DFT results

r2SCAN+rVV10 gives Li1 Mg1 P1 Se4 (space group I-4) an n-type DOS effective mass of 0.82 m_e, an effective conduction band density of states (300 K) of 1.8e+19 per cm³, an energy separation between the two lowest conduction bands of 1.64 eV, a valence-band hole effective mass of 1.2 m_e, a DOS effective mass m*_DOS (holes) of 1.9 m_e and an effective valence band density of states (300 K) of 6.5e+19 per cm³. r2SCAN+U predicts that NaFeZr2F11 (space group C2/m) has an n-type DOS effective mass of 9.8 m_e, an effective conduction band density of states (300 K) of 7.8e+20 per cm³, a separation between the lowest conduction band and the next one of the same spin of 0.01 eV, a DOS effective mass m*_DOS (holes) of 26 m_e, an effective valence band density of states (300 K) of 3.4e+21 per cm³ and a spacing between the uppermost valence band and the next one of like spin of 2.03 eV. r2SCAN gives Ba2 Hf1 O2 S2 (space group I4/mmm) an n-type DOS effective mass of 1.8 m_e, an effective conduction band density of states (300 K) of 6.2e+19 per cm³, an energy separation between the two lowest conduction bands of 0.00 eV, a valence-band hole effective mass of 0.79 m_e, a DOS effective mass m*_DOS (holes) of 1.6 m_e and an effective valence band density of states (300 K) of 5e+19 per cm³. r2SCAN gives silver sulfide (AgS2) (space group Cc) an n-type DOS effective mass of 0.65 m_e, an effective conduction band density of states (300 K) of 1.3e+19 per cm³, an energy separation between the two lowest conduction bands of 0.29 eV, a valence-band hole effective mass of 1.4 m_e, a DOS effective mass m*_DOS (holes) of 2.5 m_e and an effective valence band density of states (300 K) of 1e+20 per cm³. r2SCAN predicts that F3 O4 P1 Sn3 (space group R3) has an n-type DOS effective mass of 4.5 m_e, an effective conduction band density of states (300 K) of 2.4e+20 per cm³, an energy separation between the two lowest conduction bands of 0.01 eV, a valence-band hole effective mass of 3.8 m_e, a DOS effective mass m*_DOS (holes) of 7.1 m_e and an effective valence band density of states (300 K) of 4.8e+20 per cm³. r2SCAN predicts that B1 Cl1 Eu1 F4 (space group Pmn21) has an n-type DOS effective mass of 1.1 m_e, an effective conduction band density of states (300 K) of 3e+19 per cm³, a separation between the lowest conduction band and the next one of the same spin of 0.05 eV, an E_CBM(opposite spin) − E_CBM of 0.47 eV and a spacing between the uppermost valence band and the next one of like spin of 0.00 eV. r2SCAN+rVV10 gives Ba2SrAl2As4 (space group C2/m) an n-type DOS effective mass of 0.46 m_e, an effective conduction band density of states (300 K) of 7.9e+18 per cm³, an energy separation between the two lowest conduction bands of 0.92 eV, a valence-band hole effective mass of 0.63 m_e, a DOS effective mass m*_DOS (holes) of 1.1 m_e and an effective valence band density of states (300 K) of 2.9e+19 per cm³. r2SCAN predicts that Bi2 K1 O6 Sb1 (space group R3) has an n-type DOS effective mass of 4.6 m_e, an effective conduction band density of states (300 K) of 2.5e+20 per cm³, an energy separation between the two lowest conduction bands of 0.47 eV, a valence-band hole effective mass of 3.1 m_e, a DOS effective mass m*_DOS (holes) of 3.1 m_e and an effective valence band density of states (300 K) of 1.4e+20 per cm³. r2SCAN+rVV10 gives C10H23NOZn (space group P-1) an n-type DOS effective mass of 1.6 m_e, an effective conduction band density of states (300 K) of 4.9e+19 per cm³, an energy separation between the two lowest conduction bands of 0.35 eV, a valence-band hole effective mass of 9.8 m_e, a DOS effective mass m*_DOS (holes) of 8.6 m_e and an effective valence band density of states (300 K) of 6.3e+20 per cm³. r2SCAN+rVV10 predicts that C13H11BrO2S (space group P-1) has an n-type DOS effective mass of 7.4 m_e, an effective conduction band density of states (300 K) of 5e+20 per cm³, an energy separation between the two lowest conduction bands of 0.17 eV, a valence-band hole effective mass of 28 m_e, a DOS effective mass m*_DOS (holes) of 12 m_e and an effective valence band density of states (300 K) of 1e+21 per cm³. r2SCAN+U gives Cs2NaMnF6 (space group I4/mmm) an n-type DOS effective mass of 6.2 m_e, an effective conduction band density of states (300 K) of 3.9e+20 per cm³, an E_CBM(opposite spin) − E_CBM of 2.15 eV, a valence-band hole effective mass of 12 m_e, a DOS effective mass m*_DOS (holes) of 7.0 m_e and an effective valence band density of states (300 K) of 4.7e+20 per cm³. r2SCAN+rVV10 predicts that calcium copper scandium telluride (CaCuScTe3) (space group Cmcm) has an n-type DOS effective mass of 0.91 m_e, an effective conduction band density of states (300 K) of 2.2e+19 per cm³, an energy separation between the two lowest conduction bands of 0.09 eV, a valence-band hole effective mass of 0.47 m_e, a DOS effective mass m*_DOS (holes) of 0.85 m_e and an effective valence band density of states (300 K) of 2e+19 per cm³. r2SCAN predicts that RbGaSnF6 (space group P3) has an n-type DOS effective mass of 2.1 m_e, an effective conduction band density of states (300 K) of 7.7e+19 per cm³, an energy separation between the two lowest conduction bands of 1.11 eV, a valence-band hole effective mass of 2.6 m_e, a DOS effective mass m*_DOS (holes) of 5.4 m_e and an effective valence band density of states (300 K) of 3.1e+20 per cm³. r2SCAN+rVV10 gives Br2 Cs2 F4 Ir1 (space group I4/mmm) an n-type DOS effective mass of 10 m_e, an effective conduction band density of states (300 K) of 8.3e+20 per cm³, a separation between the lowest conduction band and the next one of the same spin of 1.64 eV, an E_CBM(opposite spin) − E_CBM of 1.30 eV, a valence-band hole effective mass of 2.7 m_e and a DOS effective mass m*_DOS (holes) of 2.8 m_e. r2SCAN+U gives iron plutonium fluoride (FePuF5) (space group C2/c) an n-type DOS effective mass of 35 m_e, an effective conduction band density of states (300 K) of 5.1e+21 per cm³, a separation between the lowest conduction band and the next one of the same spin of 0.00 eV, a DOS effective mass m*_DOS (holes) of 49 m_e, an effective valence band density of states (300 K) of 8.5e+21 per cm³ and a spacing between the uppermost valence band and the next one of like spin of 0.00 eV. r2SCAN gives potassium dithioferrate (space group C2/c) an n-type DOS effective mass of 5.9 m_e, an effective conduction band density of states (300 K) of 3.6e+20 per cm³, a separation between the lowest conduction band and the next one of the same spin of 0.04 eV, a valence-band hole effective mass of 1.4 m_e, a DOS effective mass m*_DOS (holes) of 2.3 m_e and an effective valence band density of states (300 K) of 8.7e+19 per cm³. r2SCAN gives Dy6 O12 Se1 (space group R-3) an n-type DOS effective mass of 0.96 m_e, an effective conduction band density of states (300 K) of 2.4e+19 per cm³, an energy separation between the two lowest conduction bands of 2.76 eV, a valence-band hole effective mass of 3.7 m_e, a DOS effective mass m*_DOS (holes) of 10 m_e and an effective valence band density of states (300 K) of 8.4e+20 per cm³. r2SCAN gives beta-gadolinium molybdate (space group P-421m) an n-type DOS effective mass of 2.1 m_e, an effective conduction band density of states (300 K) of 7.4e+19 per cm³, a separation between the lowest conduction band and the next one of the same spin of 0.22 eV, a valence-band hole effective mass of 49 m_e, a DOS effective mass m*_DOS (holes) of 28 m_e and an effective valence band density of states (300 K) of 3.7e+21 per cm³. r2SCAN gives zinc metaphosphate (space group Cc) an n-type DOS effective mass of 0.52 m_e, an effective conduction band density of states (300 K) of 9.3e+18 per cm³, an energy separation between the two lowest conduction bands of 0.40 eV, a valence-band hole effective mass of 12 m_e, a DOS effective mass m*_DOS (holes) of 11 m_e and an effective valence band density of states (300 K) of 8.7e+20 per cm³. r2SCAN+U predicts that barium copper molybdenum fluoride (Ba2CuMo2F14) (space group C2/c) has an n-type DOS effective mass of 11 m_e, an effective conduction band density of states (300 K) of 9.1e+20 per cm³, a separation between the lowest conduction band and the next one of the same spin of 0.00 eV, an E_CBM(opposite spin) − E_CBM of 1.32 eV, a DOS effective mass m*_DOS (holes) of 17 m_e and an effective valence band density of states (300 K) of 1.8e+21 per cm³. r2SCAN+U gives NaCeMoO4 (space group Imma) an n-type DOS effective mass of 26 m_e, an effective conduction band density of states (300 K) of 3.4e+21 per cm³, a separation between the lowest conduction band and the next one of the same spin of 0.00 eV, a valence-band hole effective mass of 5.9 m_e, a DOS effective mass m*_DOS (holes) of 5.6 m_e and an effective valence band density of states (300 K) of 3.3e+20 per cm³. r2SCAN gives barium indium fluoride (Ba2InF8) (space group C2/m) an n-type DOS effective mass of 9.4 m_e, an effective conduction band density of states (300 K) of 7.2e+20 per cm³, a valence-band hole effective mass of 14 m_e, a DOS effective mass m*_DOS (holes) of 22 m_e, an effective valence band density of states (300 K) of 2.7e+21 per cm³ and a spacing between the uppermost valence band and the next one of like spin of 0.00 eV. r2SCAN+U predicts that Ba1 Fe3 O12 P3 (space group Imma) has an n-type DOS effective mass of 9.4 m_e, an effective conduction band density of states (300 K) of 7.3e+20 per cm³, a separation between the lowest conduction band and the next one of the same spin of 0.00 eV, an E_CBM(opposite spin) − E_CBM of 2.61 eV, a DOS effective mass m*_DOS (holes) of 17 m_e and an effective valence band density of states (300 K) of 1.7e+21 per cm³. r2SCAN+U+rVV10 predicts that Al2 Br4 I4 Mn1 (space group C2/m) has an n-type DOS effective mass of 1.1 m_e, an effective conduction band density of states (300 K) of 2.7e+19 per cm³, a separation between the lowest conduction band and the next one of the same spin of 0.18 eV, a valence-band hole effective mass of 6.6 m_e, a DOS effective mass m*_DOS (holes) of 5.0 m_e and an effective valence band density of states (300 K) of 2.8e+20 per cm³. r2SCAN gives lithium zirconium ruthenium antimonide (LiZrRuSb) (space group F-43m) an n-type DOS effective mass of 1.2 m_e, an effective conduction band density of states (300 K) of 3.2e+19 per cm³, an energy separation between the two lowest conduction bands of 0.30 eV, a valence-band hole effective mass of 0.70 m_e, a DOS effective mass m*_DOS (holes) of 2.8 m_e and an effective valence band density of states (300 K) of 1.2e+20 per cm³. r2SCAN gives Sb2(SO4)3 (space group R-3) an n-type DOS effective mass of 6.6 m_e, an effective conduction band density of states (300 K) of 4.3e+20 per cm³, an energy separation between the two lowest conduction bands of 0.00 eV, a valence-band hole effective mass of 5.8 m_e, a DOS effective mass m*_DOS (holes) of 7.5 m_e and an effective valence band density of states (300 K) of 5.1e+20 per cm³. r2SCAN+U predicts that Fe1 O6 Sb1 Sn1 (space group P42nm) has an n-type DOS effective mass of 9.6 m_e, an effective conduction band density of states (300 K) of 7.4e+20 per cm³, a separation between the lowest conduction band and the next one of the same spin of 0.00 eV, a valence-band hole effective mass of 1.7 m_e, a DOS effective mass m*_DOS (holes) of 1.6 m_e and an effective valence band density of states (300 K) of 5.2e+19 per cm³. r2SCAN predicts that sodium cobalt silver hydride (Na2CoAgH6) (space group P-3m1) has an n-type DOS effective mass of 1.3 m_e, an effective conduction band density of states (300 K) of 3.9e+19 per cm³, an energy separation between the two lowest conduction bands of 1.33 eV, a valence-band hole effective mass of 14 m_e, a DOS effective mass m*_DOS (holes) of 34 m_e and an effective valence band density of states (300 K) of 4.9e+21 per cm³. r2SCAN+rVV10 predicts that Na6CaBr8 (space group Fm-3m) has an n-type DOS effective mass of 0.33 m_e, an effective conduction band density of states (300 K) of 4.9e+18 per cm³, an energy separation between the two lowest conduction bands of 0.95 eV, a valence-band hole effective mass of 2.6 m_e, a DOS effective mass m*_DOS (holes) of 6.3 m_e and an effective valence band density of states (300 K) of 4e+20 per cm³. r2SCAN+rVV10 predicts that Rb2HgCl2F2 (space group I4/mmm) has an n-type DOS effective mass of 0.57 m_e, an effective conduction band density of states (300 K) of 1.1e+19 per cm³, an energy separation between the two lowest conduction bands of 3.77 eV, a valence-band hole effective mass of 2.8 m_e, a DOS effective mass m*_DOS (holes) of 7.3 m_e and an effective valence band density of states (300 K) of 5e+20 per cm³. r2SCAN+rVV10 predicts that C6H3N3O2S (space group P21/c) has an n-type DOS effective mass of 8.3 m_e, an effective conduction band density of states (300 K) of 6e+20 per cm³, an energy separation between the two lowest conduction bands of 0.00 eV, a valence-band hole effective mass of 6.0 m_e, a DOS effective mass m*_DOS (holes) of 7.3 m_e and an effective valence band density of states (300 K) of 4.9e+20 per cm³. r2SCAN+U gives NaCeSn2Br8 (space group P2/m) an n-type DOS effective mass of 15 m_e, an effective conduction band density of states (300 K) of 1.5e+21 per cm³, a separation between the lowest conduction band and the next one of the same spin of 0.00 eV, an E_CBM(opposite spin) − E_CBM of 0.72 eV, a DOS effective mass m*_DOS (holes) of 19 m_e and an effective valence band density of states (300 K) of 2.1e+21 per cm³.